At the PBEsol level, tetragonal Ba₂CuN₂ [No. 139] shows an E_f of -0.4 eV per atom.
According to HSE06, monoclinic Mg₄CdHgZn₂Se₈ [No. 6] has an E_f of -1.0 eV per atom.
According to PET-MAD-S 1.6 (machine-learned potential), monoclinic IrSnSe [No. 14] has an E_f of -0.4 eV per atom.
According to PET-MAD-S 1.6+D3(BJ) (machine-learned potential), a 2D sheet of monoclinic SbSeCl [No. 12] (1L) has an E_f of -0.6 eV per atom.
At the HSE06 level, tetragonal Sc₄Hf₄BiAs₃ [No. 107] (remark: doubtful: it includes the strain energy of another functional's geometry) shows an E_f of -0.8 eV per atom.
At the SCAN level, orthorhombic TiSiC₂ [No. 26] (remark: doubtful: it includes the strain energy of another functional's geometry) shows an E_f of -0.3 eV per atom.
According to r2SCAN, tetragonal LaTiAlGe₂ [No. 119] has an E_f of -0.7 eV per atom.
According to r2SCAN, Ni10Au2InCo3 [Pmmm] has an E_f of 0.1 eV per atom.
At the SevenNet-0 (machine-learned potential) level, hexagonal CoNi₃ [No. 187] shows an E_f of 0.0 eV per atom.
According to r2SCAN+D3(BJ)-ATM, tetragonal SrRuZnP [No. 129] has an E_f of -0.7 eV per atom.
According to PET-OMat-S (machine-learned potential), Hf2TiTe6 [P-31m] (remark: doubtful: it includes the strain energy of another functional's geometry) has an E_f of -0.8 eV per atom.
According to r2SCAN+D3(BJ)-ATM+SOC, a 2D sheet of rhombohedral zirconium(IV) telluride [No. 166] (1L) (remark: doubtful: it includes the strain energy of another functional's geometry) has an E_f of -1.0 eV per atom.
At the MS-PBEl level, rhombohedral Ir₂PdSn₄ [No. 166] (remark: doubtful: it includes the strain energy of another functional's geometry) shows an E_f of -0.3 eV per atom.
At the MACE-MPA-0 (machine-learned potential) level, monoclinic Lu₄Te₃S₃O [No. 5] shows an E_f of -1.8 eV per atom.
According to revTPSS, CdSnCl6 [R-3] (remark: doubtful: it includes the strain energy of another functional's geometry) has an E_f of -1.0 eV per atom.
In the lab, ZnSe (F-43m) shows a formation enthalpy of -159.1 kJ/mol (298 K). According to MACE-MPA-0+D3(BJ) (machine-learned potential), ZnSe [R3m] has an E_f of -0.7 eV per atom.